First-principles data

Formula	Symmetry	Method	Theoretical bandgap energy [eV]
CsPbInSe3	Cmcm	r2SCAN+rVV10	1.14